First-principles data

| formula | system | method | remark | diffusion barrier at -1.5% volume change under isotropic (hydrostatic) strain [eV] | diffusion barrier at +1.5% volume change under isotropic (hydrostatic) strain [eV] | activation energy for migration under -2% biaxial strain in the (001) plane [eV] | activation energy for migration under +2% biaxial strain in the (001) plane [eV] | diffusion barrier under uniaxial [100] loading, strain -1% [eV] | diffusion barrier under uniaxial [100] loading, strain +1% [eV] |
|---|---|---|---|---|---|---|---|---|---|
| wurtzite gallium nitride | interstitial Mg (Mg_{i}) diffusion, path: the lowest for long-range travel, charge +2 | DFT-r2SCAN | a rival form or path lies close; not checked against measurements | 2.143 | 1.950 | 2.409 | 1.711 | 2.104 | 1.987 |